4H-SiC, N–O complex (N_C–O_C), h and k C sites, moment 0 μB for q = +1 and 1 μB for q = 0, metastable structure for q = +1 / r2SCAN + one-dimensional multiphonon theory with HSE06 coupling (remark: one charge is never the lowest (negative U); from an extrapolated curve; other routes probably dominate; such values missed their lab check badly, and real capture can be far faster) / electron capture cross-section σ_n at 300 K via direct multiphonon emission, defect charge q = +1 before capture 2.3e-15 cm²